Computed values

When CsCl-type HfRu is calculated with PET-OMat-S (machine-learned potential), the aggregate compressional wave velocity V_P is 4.895 km/s, the polycrystalline shear wave velocity is 2.691 km/s and the Debye temperature from elastic constants is 347.1 K.